{"formula": "amorphous SiO2 with an areal fluorine density of 4.1 atoms/nm²", "case": "etch step (*O)2SiF2 + NF3(g) → (*O)SiF3 + *ONF2 (NF3 breaking the Si-O back bond), reacting Si: initial d(Si-F) = 1.56, 1.58 Å, d(Si-O) = 1.60, 1.61 Å, 1.61 Å bond broken, 1.45 nm² supercell", "xc": "transition-state theory on HSE06-D3(BJ)//r²SCAN+rVV10", "remark": "r2SCAN+rVV10 missed its lab check on barriers; a lower path may exist; its electronic state is in doubt; one patch of a glass that a learned potential made; one site of one small amorphous model; the surface is metastable, as it has a lower form", "log₁₀ of the barrier-crossing rate (s⁻¹ per free site) from the gas phase at 25 °C and 1 Torr": -38.0, "log₁₀ of the barrier-crossing rate (s⁻¹ per free site) from the gas phase at 250 °C and 1 Torr": -20.6, "log₁₀ of the barrier-crossing rate (s⁻¹ per free site) from the gas phase at 600 °C and 1 Torr": -11.1, "log₁₀ of the surface reaction rate constant k (s⁻¹) from the adsorbed state at 25 °C": -30.3, "log₁₀ of the surface reaction rate constant k (s⁻¹) from the adsorbed state at 250 °C": -11.9}
{"formula": "Si", "case": "complex of As on a lattice site and As on a lattice site (AsSi–AsSi), spin state with total moment 1 μB for defect charge +1 and 0 μB for defect charge 0", "xc": "DD-r²SCAN", "remark": "it has rearranged away from the named sites; the pair isn't bound at some charges; one vibration describes it poorly; such values missed their lab check", "dimensionless Huang–Rhys coupling constant S for the defect relaxing in charge state +1 from its charge 0 geometry": 50, "ħΩ (charge +1, +1/0 configuration coordinate) [meV]": 15, "dimensionless Huang–Rhys coupling constant S for the defect relaxing in charge state 0 from its charge +1 geometry": 7.2, "ħΩ (charge 0, +1/0 configuration coordinate) [meV]": 11}
{"formula": "β-ZrF4(100) with one added ZrF4 unit", "case": "reaction Zr* + 4 F* + 2 NH3(g) → ZrF2(NH2)2(g) + 2 HF(g) at the added Zr atom (originally bonded to 6 F), simulation cell with a 1.54 nm² cross-section parallel to the surface", "xc": "ωB97M-V//r²SCAN+rVV10", "remark": "r2SCAN+rVV10 missed its lab check on which materials etch", "overall reaction energy, normalised to the number of atoms removed [eV]": 4.51}
{"formula": "an N vacancy with added O near the interface of Si3N4 on the polar faces of GaN", "case": "1.4 Å into the amorphous Si3N4 from interface 2, the N face, (000-1), of GaN against Si3N4", "xc": "hybrid DFT (HSE06)", "remark": "one site in one model", "total spin magnetisation in charge state 0 [Bohr magnetons]": 1, "d(O–Si), shortest bond of the O atom, q = 0 [angstrom]": 1.618, "atomic charge of O in the intrinsic atomic orbital basis, charge state 0 [e]": -0.87, "largest atomic Hirshfeld spin population, on Si, charge state 0 [Bohr magnetons]": 0.51}
{"formula": "hexagonal La2O3", "sg": "P-3m1", "case": "Ge on La's site, net spin 1 μB at charge 0 and 0 μB at charge -1, in a metastable form at charge 0", "xc": "HSE06 + one-dimensional multiphonon theory", "remark": "one charge is never the lowest (negative U); the host also self-traps holes; from an extrapolated curve; other routes probably dominate; such values missed their lab check badly, and real capture can be far faster", "hole capture cross section by direct multiphonon emission at 300 K for the defect in charge state -1 [cm²]": 2.9e-17, "hole capture cross section by direct multiphonon emission at 150 K for the defect in charge state -1 [cm²]": 7.1e-18, "hole capture cross section by direct multiphonon emission at 450 K for the defect in charge state -1 [cm²]": 1.2e-16, "C_p (300 K, direct multiphonon capture, defect charge q = -1 before capture) [cm³/s]": 2.3e-10, "E_a of the hole-capture cross-section σ_p(T) around 300 K (initial charge state q = -1) [eV]": 0.08}
{"formula": "bare (10-10) face of AlN", "case": "Ga atom (bonded to 3 C, and to N of the surface) of intact adsorbed GaEt3, adsorption density 1.08 nm⁻²", "xc": "HSE06 ΔSCF on r²SCAN+rVV10 geometries", "remark": "not checked against measurements; at best metastable, as a reacted form is lower", "Ga 2p3/2 core-level shift (CLS) vs. gas-phase TEGa Ga bonded to 3 C [eV]": -0.97}
{"formula": "monoclinic InGaZnO4", "sg": "P2/m", "case": "complex of an Al-for-Zn substitution and a vacant In site (AlZn–VIn), with an ordered cation distribution, In sublattice site surrounded by 6 O at 2.19 Å on average, net spin moment 2 μB when the charge is 0 and 1 μB when it is -1", "xc": "HSE06 + one-dimensional multiphonon theory", "remark": "one charge is never the lowest (negative U); the same atoms are lower as another defect; the spin is unsure; the carrier changes its orbital on the way; from an extrapolated curve; such values missed their lab check badly, and real capture can be far faster", "direct NMP electron capture cross section, 300 K, charge state 0 [cm²]": 1.3e-17, "direct NMP electron capture cross section, 150 K, charge state 0 [cm²]": 2.9e-18, "direct NMP electron capture cross section, 450 K, charge state 0 [cm²]": 3.1e-17, "electron capture coefficient C_n at 300 K by direct multiphonon capture, initial charge state 0 [cm³/s]": 2.9e-10, "E_a of the electron capture cross section around 300 K, defect initially in charge state 0 [eV]": 0.06}
{"formula": "freestanding ZnO thin film with (10-10) orientation and 6 cation layers derived from the wurtzite structure (P63mc)", "case": "2×1 supercell, non-passivated, 1 Ga_Zn and 1 N_O in each 34 Å² cell, dopants placed in the outermost cation layer", "xc": "r²SCAN+rVV10", "remark": "not checked against measurements", "solution energy (taking up β-Ga2O3 and NH3 and giving off wurtzite ZnO and H2O) [eV per Ga]": 0.826, "ΔE_vac(doped) − ΔE_vac(undoped) with ΔE_vac taken as dopant-side face minus far face [eV]": -0.33}
{"formula": "interstitial C near the interface of amorphous HfO2 on amorphous InGaZn4O7", "case": "4.5 Å into the amorphous InGaZn4O7 from interface 2, bonded to 3 O at charge +4, bonded to 1 Ga + 2 O at charge +2", "xc": "DFT (r2SCAN)", "remark": "one site in one model; the glass itself may hold the carrier; not converged with the cell's size; the same calculation in HSE06 missed its lab check", "defect level (+4/+2) above E_V of a-InGaZn4O7 [eV]": 1.22}
{"formula": "cubic zinc-blende ZnO with 4.17% of the cations substituted by Li and 4.17% by Al", "case": "stress-free, Zn44Li2Al2O48 SQS supercell, one configuration", "xc": "DFT (LDA)", "remark": "not checked against measurements", "a-axis length [angstrom]": 4.474}
{"formula": "gaseous TiH2F2", "case": "name: difluorodihydridotitanium", "xc": "binary-encounter-Bethe (BEB) theory on G0W0 levels//ωB97X-D3(BJ)", "remark": "not checked against measurements", "total electron-impact ionization cross section Q_ion(12 eV) [Å²]": 0.000207, "total electron-impact ionization cross section Q_ion(15 eV) [Å²]": 0.466, "total electron-impact ionization cross section Q_ion(20 eV) [Å²]": 1.76, "total electron-impact ionization cross section Q_ion(30 eV) [Å²]": 3.80, "total electron-impact ionization cross section Q_ion(50 eV) [Å²]": 5.64, "total electron-impact ionization cross section Q_ion(70 eV) [Å²]": 6.34}
{"formula": "α-quartz GeO2", "sg": "P3121", "case": "complex of a Si-for-Ge substitution and a Si-for-Ge substitution (SiGe–SiGe), charge 0, C1 symmetry, local vibrational mode: the 16th highest of 16, in a phonon gap", "xc": "DFT (r2SCAN)", "remark": "its lab check passed, but had no case like this", "harmonic vibrational wavenumber [cm-1]": 367, "harmonic frequency with ³⁰Si replacing ²⁸Si at both Si sites of the defect [cm-1]": 365}
{"formula": "regular Si atom (as a self-trapping site) near the interface of HfO2/SiO2 on Si(110)", "case": "0.9 Å into the amorphous SiO2 from interface 2, the first interface of SiO2 with HfO2, at a site bonded to 4 O", "xc": "hybrid DFT (HSE06)", "remark": "one site in one model; shallow levels aren't counted", "charge state stable for all Fermi levels in the Si band gap [e]": 0.00}
{"formula": "bare (0001)-oriented Ru", "case": "band of the symmetric Ru-N stretch of N bonded to two C and two Ru (mixed with the motion of the slab's own bonds; one mode per cell) at the reacting site before the step NMe2* + H* → HNMe2 (earlier: HNMe2 dissociates at a bond to H), cell covering 1.0 square nanometres", "xc": "DFT-PBEsol", "remark": "not checked against measurements", "infrared band strength per cell for out-of-plane polarisation [km/mol]": 1.5}
{"formula": "Si0.5Ge0.5 (100) (2×1) dimer-reconstructed surface, one H per dimer atom, with 0.8 extra O/nm²", "case": "recoil ejection of SiH from the surface, kick along the outward normal to the group SiH as a whole, which has 1 Si-Si, 1 Si-Ge and 1 Si-O bonds to the surface and whose Si lies 1.38 Å below the highest atom, 1.22 nm² cell at 0 K, one trajectory after a recoil of 11.85 eV", "xc": "r²SCAN molecular dynamics", "normal component of the SiH kinetic energy after 6.12 fs [eV]": 10.48, "normal component of the SiH kinetic energy after 12.2 fs [eV]": 7.74, "normal component of the SiH kinetic energy after 20.71 fs [eV]": 4.84, "normal component of the SiH kinetic energy after 29.8 fs [eV]": 3.19, "normal component of the SiH kinetic energy after 42.01 fs [eV]": 2.04, "normal component of the SiH kinetic energy after 57.04 fs [eV]": 1.46}
{"formula": "gaseous TaCl3(OH)", "case": "name: trichloro(hydroxo)tantalum", "xc": "binary-encounter-Bethe (BEB) theory on G0W0 levels//ωB97X-D3(BJ)", "remark": "not checked against measurements", "peak value of the total electron ionisation cross-section Q_ion [Å²]": 17.0, "electron energy at which the ionization cross section peaks [eV]": 71}
{"formula": "baddeleyite-type HfO2", "case": "complex of a Si-for-Hf substitution and a W-for-Hf substitution (SiHf–WHf), charge +1, C1 symmetry, local vibrational mode: the highest of 2, mainly a stretch of O-Si", "xc": "HSE06 at r²SCAN's lattice", "remark": "its lab check passed, but had no case like this", "harmonic vibrational wavenumber [cm-1]": 948}
{"formula": "amorphous In-Ga-Zn oxide (In:Ga:Zn = 3:2:1)", "case": "O atom (bonded to 2 In, 1 Ga and 1 Zn; to 2 In and 1 Ga without the defect; 3.84 Å from the defect) at an O vacancy (charge 0; the missing O was bonded to 1 In, 1 Ga and 2 Zn; nearest metals Ga at 1.7 Å, Zn at 2.0 Å, In at 2.4 Å, Zn at 2.5 Å and Ga at 3.2 Å)", "xc": "LAK on r²SCAN geometries", "remark": "such values missed their lab check; a learned potential made the glass", "NQCC C_Q for ¹⁷O [MHz]": -1.85}
{"formula": "amorphous Ga2O3", "case": "O atom (bonded to 3 Ga; 3.89 Å from the defect) at an O vacancy holding one H (charge -1; as H on metal; the missing O was bonded to 3 Ga; nearest metals Ga at 1.5 Å, Ga at 1.7 Å, Ga at 2.0 Å, Ga at 3.1 Å and Ga at 3.3 Å)", "xc": "LAK on r²SCAN geometries", "remark": "such values missed their lab check; a learned potential made the glass; metals trap two of the electrons", "NQCC C_Q for ¹⁷O [MHz]": 5.95}
{"formula": "Si2N2O", "sg": "Cmc21", "case": "Sc on Si's site, net spin 2 μB at charge +1 and 1 μB at charge 0", "xc": "hybrid DFT (HSE06)", "remark": "from an extrapolated curve; such barriers missed their lab check, and real ones can be far lower", "classical barrier for hole capture at charge state 0 (configuration-coordinate diagram) [eV]": 0.17, "Marcus activation energy for hole capture by the defect in charge state 0 [eV]": 0.18}
{"formula": "MgZnO2 (Pmc21) with Al on 3.12% of the Zn sites (6.6×10²⁰ cm⁻³)", "case": "ordered alloy, periodic array of neutral dopants, at the undoped r2SCAN lattice, no spin-orbit coupling", "xc": "DFT (r2SCAN)", "remark": "not checked against measurements", "Ω_cell × rms electron–dopant matrix element M_kk′ for k and k′ 0.56 Å⁻¹ apart at 0.78 eV from the band edge [eV Å³]": 39}
{"formula": "(B, Y) co-doped layered hexagonal AlN with 8.33% B and 8.33% Y on the cation sites, layers held flat", "case": "stress-free, Al40B4Y4N48 SQS supercell, one configuration", "xc": "DFT (LDA)", "remark": "not checked against measurements", "a-axis length [angstrom]": 3.291, "unit-cell edge c [angstrom]": 4.233}
{"formula": "orthorhombic TiSi2", "sg": "Fddd", "case": "Y-for-Ti substitution (YTi)", "xc": "optB86b-vdW on r²SCAN geometries", "remark": "not checked against measurements", "defect formation energy of dissolved Y, chemical potentials fixed by bulk Y and bulk Ti [eV]": 1.95}
{"formula": "Si2H6* decomposition to 2 SiH3* on the (110) surface of molybdenum already carrying 2.3 cyclopentadienyl (Cp) groups per square nanometer", "case": "1.75 nm² of surface per periodic cell", "xc": "harmonic transition-state theory on RPBE//rev-vdW-DF2", "remark": "the path may rise further; only an estimate, as no saddle converged", "common logarithm of the rate constant of the back reaction in s⁻¹ per site, at 300 °C and unit coverages": -18.1}
{"formula": "Ta(110) (clean surface)", "case": "ordered monolayer of the phosphonic acid C8H19O3P (R-PO(OH)2 → RPO3* + H2, R = octyl), coverage 5.21 molecules nm⁻², 2 per surface cell", "xc": "rev-vdW-DF2", "remark": "this kind of calculation missed its lab check; such tilts were far too large", "average chain tilt angle with respect to the surface normal [°]": 26.5}
{"formula": "α-Al2O3", "sg": "R-3c", "case": "Hf on Al's site next to N on O's site, charge +1, spin 1/2, about C1 symmetry, nucleus: Al with 5 O at 1.86 to 2.00 Å and 1 N at 1.91 Å, 1.91 Å from the atom with the most spin", "xc": "hybrid DFT (HSE06)", "²⁷Al nuclear quadrupole coupling constant (NQCC) [MHz]": -5.05, "electric field gradient asymmetry parameter": 0.39, "∫(ρ↑ − ρ↓) dV over the atom's Voronoi cell [electrons]": 0.001, "site-projected net spin of s character (PAW sphere) [electrons]": -0.002, "site-projected net spin of p character (PAW sphere) [electrons]": -0.003, "d-orbital spin population in the atom's PAW sphere [electrons]": 0.001}
{"formula": "GaN", "case": "complex of an As-for-N substitution and a Mn-for-Ga substitution (AsN–MnGa), most stable configuration of each charge state", "xc": "hybrid DFT (HSE06)", "remark": "not checked against measurements", "ΔE_f (q = 0) at a hydrostatic volume change ΔV/V_0 = -1.5% [meV]": 319, "ΔE_f (q = 0) at a hydrostatic volume change ΔV/V_0 = +1.5% [meV]": -313, "change in defect formation energy at -2% biaxial strain in the (001) plane for charge state 0 [meV]": 892, "change in defect formation energy at +2% biaxial strain in the (001) plane for charge state 0 [meV]": -865, "change in defect formation energy at -1% strain under uniaxial stress along [100] for charge state 0, most favorable orientation [meV]": 147, "change in defect formation energy at +1% strain under uniaxial stress along [100] for charge state 0, most favorable orientation [meV]": -152}
{"formula": "diffusion of the interstitial F along the coincidence interface of Al3Sc(111) with O-terminated α-quartz SiO2(0001)", "case": "3:4 heterointerface supercell, azimuthal angle 30°, misfit strain of 1.7% and 1.7% accommodated in SiO2", "xc": "RPBE", "remark": "the same calculation in r2SCAN missed its lab check; an idealized interface; a lower structure may exist", "ΔE_m ([10-1]) [eV]": 1.96, "ΔE_m ([-12-1]) [eV]": 1.96, "minimum migration barrier over directions, relative to the bulk value [eV]": 1.47, "migration barrier in the easiest direction minus the bulk's, plus the segregation energy [eV]": -1.84}
{"formula": "SiH2I2* dissociation to SiHI2* + H* on the (112) face of Si-terminated tetragonal MoSi2 carrying 1.8 C6H6 per nm²", "case": "1.65 nm² of surface per periodic cell", "xc": "RPBE//rev-vdW-DF2", "TS energy vs. gas-phase reactant [eV]": 0.80}
{"formula": "zinc-blende GaAs", "sg": "F-43m", "case": "S on As's site next to a vacancy of Ga, charge 0, spin 1, about Cs symmetry, nucleus: As with 4 Ga at 2.45 to 2.47 Å, 4.07 Å from the atom with the most spin, mean of 2 alike", "xc": "r²SCAN on HSE06 geometries", "remark": "the ground state is unsure; the isotropic part lacks core polarization; in a test radical the isotropic part was over 25% off the all-electron value", "isotropic part of the ⁷⁵As hyperfine interaction [MHz]": 9.65, "⁷⁵As anisotropic HFCC (A∥ − A_iso)/2 [MHz]": 8.27}
{"formula": "gas-phase protolysis Ru(CH2CHCH2)2(cod) + N2H4 → Ru(CH2CHCH2)(NH2NH)(cod) + CH3CHCH2", "case": "cod: 1,5-cyclooctadiene", "xc": "transition-state theory with Eckart tunneling on PBE0-D3(BJ)//ωB97X-D3(BJ)", "remark": "the same calculation in ωB97M-V missed its lab check on rates; a far lower saddle may exist", "log₁₀ of the second-order rate constant (cm³ molecule⁻¹ s⁻¹) in the infinite-pressure limit at 100 °C": -26.2, "log₁₀ of the second-order rate constant (cm³ molecule⁻¹ s⁻¹) in the infinite-pressure limit at 200 °C": -23.8, "log₁₀ of the second-order rate constant (cm³ molecule⁻¹ s⁻¹) in the infinite-pressure limit at 300 °C": -22.2, "log₁₀ of the second-order rate constant (cm³ molecule⁻¹ s⁻¹) in the infinite-pressure limit at 400 °C": -21.0}
{"formula": "4H-SiC", "sg": "P63mc", "case": "B on Si's site next to vanadium (V, which isn't a vacancy) on Si's site, in its lowest form at each charge", "xc": "hybrid DFT (HSE06)", "remark": "not checked against measurements", "relaxation volume ΔV_rel of the 0 charge state [Å³]": -4.8, "dE_f/dε for biaxial strain in the (001) plane, tension positive, q = 0 [meV/%]": 110, "strain derivative of the defect formation energy for uniaxial stress along [100] (tensile strain positive), charge state 0, minimum over defect orientations [meV/%]": 37, "highest slope of formation energy vs. tensile strain among defect orientations, uniaxial stress along [100], charge 0 [meV/%]": 47}